r2SCAN+rVV10 predicts that a substrate-free HfO2 film 6 cation layers thick, cut parallel to the (001) plane of the monoclinic P21/c crystal (with 4 H2O taken up on each face per 26 Å² cell) (remark: this method missed its lab check) has a surface energy (mean of both faces, relative to the crystal and free H2O at 0 K) of -1.04 J/m² and an energy change from the bare film (per H2O taken up, negative if favorable) of -1.265 eV. HSE06 on r2SCAN+rVV10 geometries gives an unsupported (010) nanosheet comprising 5 cationic layers of orthorhombic Pca21-Hf0.5Zr0.5O2 (polar axis c, Hf and Zr in alternate planes, bare) (remark: not checked against measurements) a surface energy (mean of both faces) of 1.93 J/m², an energy relative to the bulk monoclinic (P21/c) phase of 705.7 meV per cation, an energy of the crystal that it was cut from relative to the bulk monoclinic (P21/c) phase of 66.5 meV per cation and a magnitude of the difference between its faces' vacuum levels of 0.31 eV.